DFT results

Compound, Space group, Functional, Result
Ag2 O4 Pt1, "C2/m, No. 12", DFT (r2SCAN), elastic constant C11 97.3 GPa; elastic constant C12 51.3 GPa; elastic constant C13 79.7 GPa; elastic constant C22 213 GPa; elastic constant C23 82.9 GPa; elastic constant C33 171 GPa
C₁₆H₂₀Cu₂MgN₂O₂₂, "P1̄, No. 2", r2SCAN+rVV10, elastic constant C11 41.0 GPa; elastic constant C12 21.3 GPa; elastic constant C13 16.5 GPa; elastic constant C22 41.4 GPa; elastic constant C23 25.4 GPa; elastic constant C33 64.6 GPa
Co3 Si4, "C2/m, No. 12", DFT (r2SCAN), elastic constant C44 99.8 GPa; elastic constant C55 65.4 GPa; elastic constant C66 65.5 GPa; elastic constant C15 -22.3 GPa; elastic constant C25 0.7 GPa; elastic constant C35 -19.5 GPa
Al5 Sr2 Zn3, "P4̄m2, No. 115", DFT (r2SCAN), elastic constant C11 105 GPa; elastic constant C12 23.3 GPa; elastic constant C13 45.9 GPa; elastic constant C33 91.9 GPa; elastic constant C44 45.1 GPa; elastic constant C66 36.1 GPa
Ag2 F8 Sn1, "C2/m, No. 12", DFT (r2SCAN), elastic constant C11 114 GPa; elastic constant C12 25.3 GPa; elastic constant C13 24.1 GPa; elastic constant C22 113 GPa; elastic constant C23 37.2 GPa; elastic constant C33 65.2 GPa
MnU2N3, Immm, DFT (r2SCAN), elastic constant C11 291 GPa; elastic constant C12 82.2 GPa; elastic constant C13 113 GPa; elastic constant C22 446 GPa; elastic constant C23 96.9 GPa; elastic constant C33 444 GPa
CsSb2F7, C2/c, DFT (r2SCAN), elastic constant C46 3.1 GPa
La2 O9 Si3, "C2/m, No. 12", DFT (r2SCAN), elastic constant C44 74.0 GPa; elastic constant C55 91.4 GPa; elastic constant C66 94.4 GPa; elastic constant C15 -34.3 GPa; elastic constant C25 -1.0 GPa; elastic constant C35 -19.2 GPa
As2 Ca2 Cd1, "Cmc2₁, No. 36", r2SCAN+rVV10, elastic constant C44 28.0 GPa; elastic constant C55 38.4 GPa; elastic constant C66 39.8 GPa
BaBi3Fe3TiO12, R3, r2SCAN+U, elastic constant C11 236 GPa; elastic constant C12 100 GPa; elastic constant C13 40.2 GPa; elastic constant C33 162 GPa; elastic constant C44 36.2 GPa; elastic constant C14 -24.3 GPa
K6 O7 Si2, "P2₁/c, No. 14", DFT (r2SCAN), elastic constant C46 1.4 GPa
Co2 Hf2 Sn1, "Cmmm, No. 65", DFT (r2SCAN), elastic constant C44 48.9 GPa; elastic constant C55 66.7 GPa; elastic constant C66 63.0 GPa
C₆H₁₆Cu₂N₂O₁₂, "P1̄, No. 2", r2SCAN+rVV10, elastic constant C45 -6.9 GPa; elastic constant C46 -2.4 GPa; elastic constant C56 5.8 GPa
orthorhombic zirconium phosphate tungstate, -, DFT (r2SCAN), elastic constant C44 49.1 GPa; elastic constant C55 30.4 GPa; elastic constant C66 30.6 GPa
C2 Ge1 Se3 Y6, "C2/m, No. 12", DFT (r2SCAN), elastic constant C46 -5.1 GPa
C₆H₁₂N₂O₈S₃Zn, "P2₁, No. 4", r2SCAN+rVV10, elastic constant C11 37.8 GPa; elastic constant C12 13.1 GPa; elastic constant C13 15.5 GPa; elastic constant C22 31.8 GPa; elastic constant C23 14.6 GPa; elastic constant C33 58.9 GPa